When the (110) surface of LaCu₂F₆ (C2/m, monoclinic) (14.7 Å thick layer) is calculated with HISS, the maximum local spin moment is 0.793 μ_B.
We ran LDA+U on a free-standing 2D crystal of cobaltous bromide (P3̄m1, trigonal) (4-layer slab) and found that its maximum local spin moment is 2.574 μ_B.
When the (101) surface of Mn2GeSe4 (I-42m) (5.1 Å film) is calculated with r²SCAN (remark: not the ground state), the maximum local spin moment is 4.405 μ_B.
We ran HISS on BaSrCaFeO6 (F-43m) and found that its maximum local spin moment is 2.720 μ_B.
When the (100) surface of europium hydride bromide (P4/nmm, tetragonal) (8.1 Å thick layer) is calculated with GGA-PBEsol, the maximum local spin moment is 6.730 μ_B.
When NaLiReI6 (P312) is calculated with r²SCAN (remark: not the ground state), the maximum local spin moment is 2.510 μ_B.
We ran r²SCAN on a neutral missing Ti atom (v_Ti) (6-fold site) in BaTi₂AlO₆ (Cm, monoclinic) (30-atom supercell) (remark: doubtful: the cell, or its vacuum, may be too small for this result) and found that its maximum local spin moment is 0.465 μ_B.
We ran GGA-PBEsol on the (101) surface of Tl2MnCl2Br4 (I4/mmm) (11.4 Å film) and found that its maximum local spin moment is 2.789 μ_B.